First-principles data

1. VRh [Cmmm, No. 65], (100)-oriented surface, 11.5 Å thick: HSE06 hybrid DFT density of states within about 0.2 eV of the Fermi level 0.625 states/eV per atom
2. Mg5Pd4Ni [P4/mmm, No. 123], (110)-oriented surface, 8.5 Å thick: BEEF-vdW (remark: doubtful) density of states within about 0.2 eV of the Fermi level 0.388 states/eV per atom
3. Ag3Te [P6_3/mmc, No. 194], (11-20)-oriented surface, 9.2 Å thick: r²SCAN+SOC density of states within about 0.2 eV of the Fermi level 0.248 states/eV per atom
4. SrLaO4 [Cm, No. 8], (010)-oriented surface, 6.1 Å thick: GGA-PBEsol density of states within about 0.2 eV of the Fermi level 1.155 states/eV per atom